DFT results

| Compound | Space group | Case | Functional | Remark | Result | lab value |
|---|---|---|---|---|---|---|
| Pb3SnSSe3 | Cm | (010) surface, 8.5 Å film | HSE06 | - | average nearest-neighbor distance 2.756 Å; film thickness t from the outermost nuclear positions 6.688 Å; min. internuclear distance 2.578 Å | - |
| NbIr | P4/mmm | (101) surface, 11.4 Å film | rVV10 | doubtful: the cells may differ in a second way, such as a distortion that only some of them made, so their differences needn't come from the stated change | workfunction 4.5 eV | - |
| Ti8CO4 | P-4m2 | neutral titanium vacancy (VTi) (next to 3 O), 26-atom cell | GFN1-xTB (tight binding) | - | electronic DOS in a window of about ±0.4 eV centered on the Fermi energy 2.237 states/eV per atom | - |
| ScIn2N3 | P3m1 | neutral scandium on the indium site (ScIn) (site 1 of 2), 24-atom cell, from the pure elements | TM | doubtful: it includes the strain energy of another functional's geometry | formation enthalpy -3.3 eV | - |
| half-Heusler ZrNiGe | F-43m | - | MACE-MPA-0+D3(BJ) (machine-learned potential) | - | speed of sound (longitudinal, polycrystalline) 5.977 km s⁻¹; transverse sound velocity v_t of the polycrystalline aggregate 3.213 km s⁻¹; Debye temperature from elastic constants 418.7 K | - |
| NaAgIn2Te4 | I-4 | lead dopant on a silver site (PbAg), 1 in 4 | PBEsol | - | calculated widest gap in the density of states around E_F 0.500 eV; calculated energy gap between occupied and unoccupied states 0.000 eV | - |
| Ti2NbZn | I4/mmm | neutral nitrogen interstitial (N_{i}), 36-atom cell, from the pure elements | MACE-MPA-0 (machine-learned potential) | - | formation enthalpy -2.6 eV | - |
| ramsdellite-type titanium(IV) oxide | - | (100) surface, 18.8 Å film | OFR2 | - | ionization potential 7.8 eV | TiO2 (anatase, I41/amd): ionisation energy = 7.3 eV (valence band maximum relative to vacuum) |
| TcCl3 | C2/m | - | r2SCAN+SOC | - | electronic DOS in a window of about ±0.4 eV centered on the Fermi energy 0.625 states/eV per atom | - |
| Sc3MnAl3Si2 | P31m | antimony dopant on a silicon site (SbSi), 1 in 6 | PBEsol+DMFT | not the ground state | largest persistent d-electron local moment in the paramagnet 1.837 μB; maximum short-time (τ = 0) d-shell moment 2.528 μB | - |
| perite (PbBiO2Cl) | - | (110) surface, 15.3 Å film | LDA | - | γ_surf 0.6 J m⁻² | - |
| ordered Cs0.5KNa0.5AuAs | Pm | - | r2SCAN | - | hole effective mass (harmonic mean over directions) 3.342 m₀ | - |
| Rh2CuAl | P4/mmm | mercury dopant on an aluminum site (HgAl), 1 in 8 | r2SCAN | - | length of lattice vector a 4.202 Å; unit cell dimension c 2.985 Å; average distance from the dopant site to its 8 nearest neighbors 2.679 Å; per-atom volume change ΔV/V_0 1.970 % | - |
| V3Ga2 | P4/mbm | - | r2SCAN+SOC | - | electronic DOS in a window of about ±0.2 eV centered on the Fermi energy 0.502 states/eV per atom | - |
| Mn4Pt2CuAg | C222 | - | r2SCAN | not the ground state | D_calc 10.84 g/cm^3; average nearest-neighbor distance 2.687 Å; length of lattice vector a 5.441 Å; unit cell dimension b 8.068 Å; unit cell dimension c 5.455 Å; mean separation ⟨d⟩ between copper and its 12 closest neighbors 2.756 Å | - |
| GdGa2 | P6/mmm | (11-20) surface, 8.4 Å film | PBEsol | - | average nearest-neighbor distance 2.693 Å; film thickness t from the outermost nuclear positions 6.659 Å; min. internuclear distance 2.448 Å | - |